[PBEsol] CsAlMo2O8 (P-3m1): E_form = -2.36 eV atom⁻¹
[LDA] Ba2TiNbS6 (P-3m1) (remark: doubtful: it includes the strain energy of another functional's geometry): E_form = -1.78 eV atom⁻¹
[RPBE] MnIr2NiAl4 (Cmmm) (remark: doubtful: it includes the strain energy of another functional's geometry): E_form = -0.68 eV atom⁻¹
[PET-OMat-S (machine-learned potential)] InBi (R-3m): E_form = 0.06 eV atom⁻¹